First-principles data

When Mg8Pd2Zn intermetallic (C2/m, #12) is calculated with r2SCAN meta-GGA, the volume-normalised absorption cross-section of a small spherical particle in water over 400–700 nm is 14 μm²/μm³ and the volume-normalised absorption cross-section of a small spherical particle in water over 700–1350 nm is 2.8 μm²/μm³. When YPt2In intermetallic (P2_1/m, #11) is calculated with r2SCAN meta-GGA, the volume-normalised absorption cross-section of a small spherical particle in water over 400–700 nm is 18 μm²/μm³ and the volume-normalised absorption cross-section of a small spherical particle in water over 700–1350 nm is 4.5 μm²/μm³. When Li3Au3Zn2 (Immm) is calculated with r2SCAN meta-GGA, the volume-normalised absorption cross-section of a small spherical particle in water over 400–700 nm is 19 μm²/μm³ and the volume-normalised absorption cross-section of a small spherical particle in water over 700–1350 nm is 2.7 μm²/μm³. When BaAgAuIn (R3m) is calculated with r2SCAN meta-GGA, the volume-normalised absorption cross-section of a small spherical particle in water over 400–700 nm is 33 μm²/μm³ and the volume-normalised absorption cross-section of a small spherical particle in water over 700–1350 nm is 5.3 μm²/μm³. When SiTe (silicon monotelluride) (P-3m1, #164) is calculated with r2SCAN+rVV10, the volume-normalised absorption cross-section of a small spherical particle in water over 400–700 nm is 9.7 μm²/μm³ and the volume-normalised absorption cross-section of a small spherical particle in water over 700–1350 nm is 2.3 μm²/μm³. We ran r2SCAN meta-GGA on Co3Pt intermetallic (I4/mmm, #139) and found that its volume-normalised absorption cross-section of a small spherical particle in water over 400–700 nm is 12 μm²/μm³ and its volume-normalised absorption cross-section of a small spherical particle in water over 700–1350 nm is 3.7 μm²/μm³. We ran r2SCAN meta-GGA on SrAg8In4 (I4/mmm) and found that its volume-normalised absorption cross-section of a small spherical particle in water over 400–700 nm is 18 μm²/μm³ and its volume-normalised absorption cross-section of a small spherical particle in water over 700–1350 nm is 3.3 μm²/μm³. When Ni2ZrSi (Cmcm) is calculated with r2SCAN meta-GGA, the volume-normalised absorption cross-section of a small spherical particle in water over 400–700 nm is 14 μm²/μm³ and the volume-normalised absorption cross-section of a small spherical particle in water over 700–1350 nm is 4.1 μm²/μm³. When Mg3IrCu2 (P-3m1) is calculated with r2SCAN meta-GGA, the volume-normalised absorption cross-section of a small spherical particle in water over 400–700 nm is 20 μm²/μm³ and the volume-normalised absorption cross-section of a small spherical particle in water over 700–1350 nm is 2.8 μm²/μm³. We ran r2SCAN meta-GGA on barium palladium arsenide (Ba2Pd3As) (Pmm2, #25) and found that its volume-normalised absorption cross-section of a small spherical particle in water over 400–700 nm is 20 μm²/μm³ and its volume-normalised absorption cross-section of a small spherical particle in water over 700–1350 nm is 6.4 μm²/μm³. We ran r2SCAN meta-GGA on Sr2Pd3 (Immm) and found that its volume-normalised absorption cross-section of a small spherical particle in water over 400–700 nm is 18 μm²/μm³ and its volume-normalised absorption cross-section of a small spherical particle in water over 700–1350 nm is 7.6 μm²/μm³. We ran r2SCAN meta-GGA on LaY2Al9 intermetallic (R-3m, #166) and found that its volume-normalised absorption cross-section of a small spherical particle in water over 400–700 nm is 12 μm²/μm³ and its volume-normalised absorption cross-section of a small spherical particle in water over 700–1350 nm is 3.2 μm²/μm³. We ran r2SCAN meta-GGA on HfPd14In intermetallic (P4/mmm, #123) and found that its volume-normalised absorption cross-section of a small spherical particle in water over 400–700 nm is 16 μm²/μm³ and its volume-normalised absorption cross-section of a small spherical particle in water over 700–1350 nm is 4.2 μm²/μm³. We ran r2SCAN+rVV10 on thallium calcium cerium selenide (Tl3Ca2CeSe6) (C2/m, #12) and found that its volume-normalised absorption cross-section of a small spherical particle in water over 400–700 nm is 9.6 μm²/μm³ and its volume-normalised absorption cross-section of a small spherical particle in water over 700–1350 nm is 6.4 μm²/μm³. When BaMgAu2 intermetallic (R-3m, #166) is calculated with r2SCAN meta-GGA, the volume-normalised absorption cross-section of a small spherical particle in water over 400–700 nm is 32 μm²/μm³ and the volume-normalised absorption cross-section of a small spherical particle in water over 700–1350 nm is 7.1 μm²/μm³. We ran r2SCAN meta-GGA on HfZrMoPd intermetallic (F-43m, #216) and found that its volume-normalised absorption cross-section of a small spherical particle in water over 400–700 nm is 15 μm²/μm³ and its volume-normalised absorption cross-section of a small spherical particle in water over 700–1350 nm is 3.2 μm²/μm³. We ran r2SCAN meta-GGA on magnesium ruthenium silicide (MgRu6Si5) (Immm, #71) and found that its volume-normalised absorption cross-section of a small spherical particle in water over 400–700 nm is 9.0 μm²/μm³ and its volume-normalised absorption cross-section of a small spherical particle in water over 700–1350 nm is 13 μm²/μm³. We ran r2SCAN meta-GGA on Y3InO (C2/c) and found that its volume-normalised absorption cross-section of a small spherical particle in water over 400–700 nm is 21 μm²/μm³ and its volume-normalised absorption cross-section of a small spherical particle in water over 700–1350 nm is 6.9 μm²/μm³. We ran r2SCAN meta-GGA on barium magnesium gallium germanide (BaMg2GaGe) (I4mm, #107) and found that its volume-normalised absorption cross-section of a small spherical particle in water over 400–700 nm is 16 μm²/μm³ and its volume-normalised absorption cross-section of a small spherical particle in water over 700–1350 nm is 6.1 μm²/μm³. We ran r2SCAN meta-GGA on Rh3Ir intermetallic (Cmmm, #65) and found that its volume-normalised absorption cross-section of a small spherical particle in water over 400–700 nm is 6.4 μm²/μm³ and its volume-normalised absorption cross-section of a small spherical particle in water over 700–1350 nm is 1.5 μm²/μm³. When SrAu4Si2 (Cmmm) is calculated with r2SCAN meta-GGA, the volume-normalised absorption cross-section of a small spherical particle in water over 400–700 nm is 18 μm²/μm³ and the volume-normalised absorption cross-section of a small spherical particle in water over 700–1350 nm is 7.7 μm²/μm³. We ran r2SCAN meta-GGA on BaCa2Ag6 intermetallic (P6/mmm, #191) and found that its volume-normalised absorption cross-section of a small spherical particle in water over 400–700 nm is 34 μm²/μm³ and its volume-normalised absorption cross-section of a small spherical particle in water over 700–1350 nm is 7.2 μm²/μm³. We ran r2SCAN meta-GGA on Cu2OSe (Cmcm, #63) and found that its volume-normalised absorption cross-section of a small spherical particle in water over 400–700 nm is 32 μm²/μm³ and its volume-normalised absorption cross-section of a small spherical particle in water over 700–1350 nm is 7.7 μm²/μm³. When Y3Ag2Au intermetallic (P-3m1, #164) is calculated with r2SCAN meta-GGA, the volume-normalised absorption cross-section of a small spherical particle in water over 400–700 nm is 33 μm²/μm³ and the volume-normalised absorption cross-section of a small spherical particle in water over 700–1350 nm is 7.0 μm²/μm³. We ran r2SCAN meta-GGA on Sr2Au3Ga intermetallic (Fmmm, #69) and found that its volume-normalised absorption cross-section of a small spherical particle in water over 400–700 nm is 29 μm²/μm³ and its volume-normalised absorption cross-section of a small spherical particle in water over 700–1350 nm is 10 μm²/μm³. We ran r2SCAN meta-GGA on ErRh3B2 (P6/mmm) and found that its volume-normalised absorption cross-section of a small spherical particle in water over 400–700 nm is 18 μm²/μm³ and its volume-normalised absorption cross-section of a small spherical particle in water over 700–1350 nm is 3.7 μm²/μm³. We ran r2SCAN meta-GGA on Mn2Pd4GaSb (R-3m) and found that its volume-normalised absorption cross-section of a small spherical particle in water over 400–700 nm is 23 μm²/μm³ and its volume-normalised absorption cross-section of a small spherical particle in water over 700–1350 nm is 6.5 μm²/μm³. We ran r2SCAN meta-GGA on Ti4MnIr (P4/mmm) and found that its volume-normalised absorption cross-section of a small spherical particle in water over 400–700 nm is 11 μm²/μm³ and its volume-normalised absorption cross-section of a small spherical particle in water over 700–1350 nm is 4.4 μm²/μm³. When ordered Ti2In0.5Ga2.5 (P4/m, #83) is calculated with r2SCAN meta-GGA, the volume-normalised absorption cross-section of a small spherical particle in water over 400–700 nm is 13 μm²/μm³ and the volume-normalised absorption cross-section of a small spherical particle in water over 700–1350 nm is 5.2 μm²/μm³. When yttrium americium oxide (YAm2O6) (Immm, #71) is calculated with r2SCAN meta-GGA, the volume-normalised absorption cross-section of a small spherical particle in water over 400–700 nm is 11 μm²/μm³ and the volume-normalised absorption cross-section of a small spherical particle in water over 700–1350 nm is 17 μm²/μm³. We ran r2SCAN meta-GGA on ScPdAg intermetallic (Cmcm, #63) and found that its volume-normalised absorption cross-section of a small spherical particle in water over 400–700 nm is 20 μm²/μm³ and its volume-normalised absorption cross-section of a small spherical particle in water over 700–1350 nm is 6.4 μm²/μm³. We ran r2SCAN meta-GGA on La3Cu4In2 intermetallic (C2/m, #12) and found that its volume-normalised absorption cross-section of a small spherical particle in water over 400–700 nm is 23 μm²/μm³ and its volume-normalised absorption cross-section of a small spherical particle in water over 700–1350 nm is 5.3 μm²/μm³.